| Formula | System | Functional | Length of the new Cl-Zr bond in the product [Å] |
|---|---|---|---|
| β-ZrF₄(100) with one extra ZrF₄ unit | ligand transfer F* + NbCl5 → Cl* + NbFCl4, which hands Cl to the added Zr atom (originally bonded to 6 F), 1.54 nm² supercell | r2SCAN+rVV10 | 2.35 |